| formula | space group | system | functional | result |
|---|---|---|---|---|
| hcp Fe | - | shear strain of +0.75% between the [0001] and [1-100] directions | LDA (VWN) | DOS within ~0.2 eV of E_F 1.191 states/eV per atom; average band velocity magnitude at E_F 3.784 10⁵ m/s |
| TaRuRhAl | I-4m2 | - | PBEsol | DOS within ~0.2 eV of E_F 0.329 states/eV per atom; average band velocity magnitude at E_F 5.664 10⁵ m/s; polycrystalline shear modulus in the Voigt-Reuss-Hill approximation 101.8 GPa; polycrystalline Young's modulus (Hill) 268.4 GPa; C11 348.5 GPa; C12 189.6 GPa |
| lutetium sulfide Lu4S | R-3m, rhombohedral | in the Sc4S lattice | r2SCAN | DOS within ~0.2 eV of E_F 0.927 states/eV per atom |
| NbVMo2 | Fm-3m | - | HSE06 | DOS within ~0.2 eV of E_F 0.523 states/eV per atom; average band velocity magnitude at E_F 8.295 10⁵ m/s |